Computed values

Formula  Space group  Method  Remark  ΔG_f(200 °C), harmonic approximation [eV/atom]  ΔG_f(300 °C), harmonic approximation [eV/atom]  ΔG_f(400 °C), harmonic approximation [eV/atom]
Zr3Al2  P42/mnm  optB88-vdW//rev-vdW-DF2  not checked against measurements  -0.385  -0.382  -0.379